DFT results

Within r2SCAN shifted to the HSE06 gap, PbYF5 (C2/c) is found to have an onset of direct absorption at 1 per μm of 6.77 eV, a theoretical onset above band gap of 0.21 eV, an onset of direct absorption at 10 per μm of 6.98 eV, a direct absorption at 589 nm of 0.00 per μm and an efficiency of an ideal solar cell 0.5 μm thick by direct absorption of 0.0 %.
Within r2SCAN shifted to the HSE06 gap, magnesium hydroxyfluoride (Mg(OH)F) (Pnma) is found to have a refractive index at 589 nm (along a) of 1.47, a refractive index at 589 nm (along b) of 1.47 and a refractive index at 589 nm (along c) of 1.49.
BaRu3Sn6 (Cmcm) was studied in r²SCAN, where its elastic constant (C44) equals 32.6 GPa, its elastic constant (C55) equals 46.6 GPa and its elastic constant (C66) equals 15.4 GPa.
Within r2SCAN+rVV10 shifted to the HSE06 gap, CdSn2Cl6 (C2/m) is found to have an onset of direct absorption at 1 per μm of 4.07 eV, a theoretical onset above band gap of 0.34 eV, an onset of direct absorption at 10 per μm of 4.55 eV, a direct absorption at 589 nm of 0.00 per μm and an efficiency of an ideal solar cell 0.5 μm thick by direct absorption of 0.0 %.